A surface Ir atom (bonded to H and 9 Ir, and to Al of the adsorbate; 0.1 Å above the adsorbate-free surface's top heavy atom) beside the adsorbed product of the step AlHMe2 → AlMe2* + H* on bare Ir(111) (coverage 0.98 per nm²) was studied in r2SCAN ΔSCF on r2SCAN+rVV10 geometries (remark: its lab check passed, but had no case like this; the product may have lower forms), where its binding energy of the Ir 4f7/2 photoemission line (zero at the Fermi level, calibrated using one measured line) equals 60.36 eV, its EB(Ir 4f7/2) − EB(substrate Ir 4f7/2) equals -0.45 eV, its initial-state component of the Ir 4f7/2 binding energy shift with respect to the substrate line equals -0.58 eV and its relaxation contribution to the Ir 4f7/2 chemical shift with respect to the substrate peak equals 0.13 eV.